Computed values

At the HSE06 level, N on O's site with added H near the interface of amorphous Al2O3 on bixbyite In2O3(001) (0.1 Å into the bixbyite In2O3 from interface 1) (remark: one site in one model; a metastable level; the passivant doesn't stay bonded at the defect; this method missed its lab check) shows a transition level above valence band of bixbyite In2O3 (+1/0) of 0.72 eV.